{"formula": "CoNi₂Rh₃Al₆", "sg": "Pm", "xc": "r²SCAN", "mean distance from the Rh site to its 14 nearest neighbours [Å]": 2.717}